According to transition-state theory on HSE06-D3(BJ)//r²SCAN+rVV10, the reaction Si-H* + aniline → Si-NHPh* + H2 on α-cristobalite SiO2(101) with 4.9 Si-H per nm² (1.63 nm² cell, gas at 10 Pa) (remark: r2SCAN+rVV10 missed its lab check on sticking probabilities) has a log10 of the net rate per site in s⁻¹, ignoring competing reactions (150 °C) of -16.5, a log10 of the net rate per site in s⁻¹, ignoring competing reactions (250 °C) of -13.5, a log10 of the net rate per site in s⁻¹, ignoring competing reactions (350 °C) of -11.4 and a log10 of the net rate per site in s⁻¹, ignoring competing reactions (450 °C) of -9.8.
According to HSE06-D3(BJ)//r²SCAN+rVV10, the reaction O-H* + MoCl5 → O-MoCl4* + HCl at a full inhibitor layer of iodoethane (bound by EtI + H* → C2H5* + HI; 4.5 per nm²) on amorphous Al2O3 with 7.2×10¹⁴ OH/cm² (surface cell area 1.11 nm²) (remark: not checked against measurements; from a constrained structure, not a true saddle; one patch of a glass that a learned potential made; the slab has a lower form) has a transition-state energy (relative to the separated reactants) of 0.26 eV, an activation barrier (from the adsorbed state) of 1.55 eV and a shift of the transition-state energy by the inhibitor (inhibited less uninhibited surface, each at its best site) of 1.71 eV.
At the one-shot HSE06 on r²SCAN+rVV10 orbitals and geometries level, a slab model of the orthorhombic Pca21 Hf0.5Zr0.5O2 (001) surface (free-standing, 6 cation layers) (polar axis c, Hf and Zr in alternate planes, 1×2 cell, with 2 × (OH⁻ added on the positive face and H⁺ added on the negative face), doped with 2 Y for Hf and 1 O vacancy per 53 Å² cell, dopants in the middle layers) (remark: not checked against measurements; the doped film is only metastable; includes a lasting rearrangement of the host; sensitive to the arrangement of H; the k-mesh can miss a band edge) shows an ionisation energy (polarization's positive face) of 7.52 eV, an ionisation energy (polarization's negative face) of 7.30 eV, an electron affinity (polarization's positive face) of 2.21 eV, an electron affinity (polarization's negative face) of 2.00 eV and a calculated band gap (counting any surface states) of 5.31 eV.
At the r²SCAN+rVV10 level, the band of the symmetric Si-H stretch of SiH3 bonded to Si (one mode per cell) at the reacting site after the step SiH4(g) → SiH3* + H* (at the two atoms of one dimer (bare Si and bare Si)) on clean Si0.75Ge0.25(001)-2×1 (2.4 nm² surface cell) (remark: not checked against measurements; this method's intensities are noisy on Si and Ge, and weak ones by twofold or more; the product may have lower forms) shows an infrared intensity (per cell, field normal to the surface) of 5.7 km/mol.
At the r²SCAN + a Boltzmann size-effect model level, Ge2Ni3Sr (space group P6_3/mmc, hexagonal) ((0001)-oriented single crystal, current direction [11-20], completely diffuse boundary scattering at the surfaces) (remark: not checked against measurements; its bulk resistivity comes from a calculation that missed its lab check) shows a square-wire resistivity at 295 K (5 nm wide) of 21.7 μΩ cm, a square-wire resistivity at 295 K (10 nm wide) of 15.0 μΩ cm and a square-wire resistivity at 295 K (20 nm wide) of 11.5 μΩ cm.
At the rev-vdW-DF2 level, the reaction MoH2Cp2(g) + 2 SiH3CH3(g) → MoSi2(s) + 6 C2H2(g) + 6 H2(g) (remark: this method missed its lab check, putting depositions too far uphill) shows an electronic reaction energy of 12.93 eV, a reaction free energy with each gas at 1 bar (200 °C) of 5.90 eV, a reaction free energy with each gas at 1 bar (300 °C) of 4.65 eV and a reaction free energy with each gas at 1 bar (400 °C) of 3.38 eV.
At the scalar-relativistic r²SCAN level, a free pair of neutral tin and lanthanum atoms (lowest potential curve found, separated-atom asymptote set to zero) (remark: not checked against measurements) shows an interaction energy (0.35 Å apart) of 10076.6 eV, an interaction energy (0.4 Å apart) of 7028.7 eV, an interaction energy (0.45 Å apart) of 5029.1 eV, an interaction energy (0.5 Å apart) of 3689.2 eV, an interaction energy (0.6 Å apart) of 2028.2 eV and an interaction energy (0.7 Å apart) of 1204.8 eV.
According to r²SCAN+rVV10, Ga-doped wurtzite AlN with Ga on 33.3% of cation sites (no applied stress, one SQS realization with cell contents Al32Ga16N48) has a density of 4.292 g/cm³, an effective polar phonon frequency (perpendicular to c) of 635 cm-1 and an effective polar phonon frequency (along c) of 594 cm-1.
According to HSE06, the Ag_Hf defect in baddeleyite-type hafnium oxide (μ_tot(q = +2) = 1 μB, μ_tot(q = +1) = 0 μB, q = +1 in a metastable atomic configuration) (remark: the host also self-traps holes; such energies were too low in their lab check) has a vertical photoionization energy (hole release from charge +2) of 1.39 eV.
At the PBEsol level, Co2HfSi2 (space group I4/mmm, tetragonal) (remark: not checked against measurements) shows a product ρλ of resistivity and mean free path (constant mean free path, along a) of 16.2 ×10⁻¹⁶ Ω m², a product ρλ of resistivity and mean free path (constant mean free path, along c) of 8.13 ×10⁻¹⁶ Ω m² and a product ρλ of resistivity and mean free path (constant mean free path, averaged over directions) of 12.2 ×10⁻¹⁶ Ω m².
At the r²SCAN+rVV10 level, Yb-doped wurtzite GaN with Yb on 4.17% of cation sites (no applied stress, one SQS realization with cell contents Ga46Yb2N48) shows a mean Bader charge of Ga of 1.66 e, a mean Bader charge of Yb of 1.94 e and a mean Bader charge of N of -1.67 e.
At the ωB97M-V//ωB97X-D3(BJ) level, the gas-phase dissociation SnH2(NHMe2) → SnH(NHMe2) + H (remark: not checked against measurements) shows a bond dissociation energy at 0 K of 2.79 eV.